DFT results

| compound | space group | system | theory | remark | result |
|---|---|---|---|---|---|
| CuTi₃ | Pm-3n | - | HISS+SOC | - | density of states within about 0.2 eV of the Fermi level 0.687 states/eV per atom |
| Ti3Si3Mo2Ru4 | I4/mmm | - | rVV10 | - | density of states within about 0.4 eV of the Fermi level 0.541 states/eV per atom |
| Ir₂Mg₃RhSn₃ | P-62m | constrained to the Mg₃Ir₂RhGa₃ lattice | r²SCAN | - | mean distance to the nearest neighbour 2.639 Å; mean distance from the Sn site to its 12 nearest neighbours 2.823 Å |
| Al₂LaMg | P4/mmm | - | PBEsol | doubtful | mean Fermi velocity 4.926 10⁵ m/s |
| Mg2AsP7 | P1 | - | HSE06 | - | calculated band gap 1.1 eV |
| InO₄ScZr₂ | Cmmm | - | HISS | - | density of states within about 0.2 eV of the Fermi level 0.285 states/eV per atom |
| AlIrNbTi | F-43m | - | OFR2 | not the ground state | magnetic moment 0.7 μB per atom |
| F₃P | Ama2 | at a pressure of 2 GPa | r2SCAN+D3(BJ) | without LO-TO splitting | highest zone-center phonon 846 cm⁻¹ |